{"compound": "Ag1 Fe2 S3", "space_group": "Cmce, no. 64", "system": "point defect N_S (4-fold site), 1 of 12 replaced", "method": "r2SCAN", "average DOS within approximately ±0.4 eV of the Fermi level [states/eV per atom]": 0.654}
{"compound": "Fe1 S4 Sc2", "space_group": "I4_1/amd, no. 141", "method": "rVV10", "average DOS within approximately ±0.4 eV of the Fermi level [states/eV per atom]": 0.465, "spin polarisation of the electronic states near the Fermi level [%]": -92.82, "maximum local spin moment [Bohr magnetons]": 3.183}
{"compound": "As1 Mg1 Ni2 O6", "space_group": "R3, no. 146", "system": "point defect Ag_Ni (site 2 of 2), 1 of 8 replaced", "method": "PBEsol", "average DOS within approximately ±0.4 eV of the Fermi level [states/eV per atom]": 0.312, "spin polarisation of the electronic states near the Fermi level [%]": 44.53, "total spin magnetic moment of the cell [Bohr magnetons]": 9, "maximum local spin moment [Bohr magnetons]": 1.159}
{"compound": "Cu2 La1 O4 S2 Sb2", "space_group": "I4/mmm, no. 139", "method": "r2SCAN", "average DOS within approximately ±0.4 eV of the Fermi level [states/eV per atom]": 0.347}
{"compound": "Hf4SiN3", "space_group": "P63/mmc", "system": "S substituting for N (site 1 of 2), 1 in 18", "method": "r2SCAN+SOC", "remark": "doubtful: the k-mesh, or the interpolation on it, may be too coarse", "average DOS within approximately ±0.4 eV of the Fermi level [states/eV per atom]": 0.356}
{"compound": "P3 Pd4 Sr2 Zn1", "space_group": "C222, no. 21", "system": "point defect Au_Pd (site 1 of 3), 1 of 12 replaced", "method": "rev-vdW-DF2", "average DOS within approximately ±0.4 eV of the Fermi level [states/eV per atom]": 0.465}
{"compound": "Al1 Cu1 Ni1 Zn1", "space_group": "P4mm, no. 99", "system": "point defect Cu_Zn^0, 32-atom simulation cell", "method": "HSE06", "average DOS within approximately ±0.4 eV of the Fermi level [states/eV per atom]": 0.257}
{"compound": "C5 Hf1 Nb3 W1", "space_group": "R3m, no. 160", "system": "point defect Zr_W, 1 of 4 replaced", "method": "HSE06", "average DOS within approximately ±0.4 eV of the Fermi level [states/eV per atom]": 0.230}
{"compound": "In3 Pt12 Zr1", "space_group": "P4/mmm, no. 123", "system": "point defect Ga_In (site 2 of 2), 1 of 6 replaced", "method": "SOGGA", "average DOS within approximately ±0.4 eV of the Fermi level [states/eV per atom]": 0.557}
{"compound": "C1 Ge4 Si11", "space_group": "Cm, no. 8", "method": "PBEsol", "average DOS within approximately ±0.4 eV of the Fermi level [states/eV per atom]": 0.079}
{"compound": "N3 Y1 Zr2", "space_group": "I4/mmm, no. 139", "system": "point defect O_N (next to 1 Y and 5 Zr), 1 of 15 replaced", "method": "HSE06", "average DOS within approximately ±0.4 eV of the Fermi level [states/eV per atom]": 0.204}
{"compound": "Au4 Ti1", "space_group": "C2/m, no. 12", "method": "WC", "remark": "doubtful: the average over energy may be far from the value at the Fermi level itself, and can even change the other way", "average DOS within approximately ±0.4 eV of the Fermi level [states/eV per atom]": 0.729}
{"compound": "Hf4 Ir3 Zn1", "space_group": "I4/mmm, no. 139", "system": "point defect Ir_Zn^0, 32-atom simulation cell", "method": "r2SCAN", "average DOS within approximately ±0.4 eV of the Fermi level [states/eV per atom]": 0.539}
{"compound": "YSc2Pt9", "space_group": "P4/mmm", "system": "neutral Pt vacancy (site 4 of 4), 24-atom cell", "method": "TM", "average DOS within approximately ±0.4 eV of the Fermi level [states/eV per atom]": 0.617}
{"compound": "Ir2 O6 Sn1", "space_group": "C2/m, no. 12", "method": "rev-vdW-DF2", "average DOS within approximately ±0.4 eV of the Fermi level [states/eV per atom]": 0.588}
{"compound": "LaScZn8Ga4", "space_group": "C2/m", "method": "r2SCAN", "average DOS within approximately ±0.4 eV of the Fermi level [states/eV per atom]": 0.292, "ΔE_mix vs. Cmmm ScZn4Ga2 and Cmmm LaZn4Ga2 [meV atom⁻¹]": 15.85}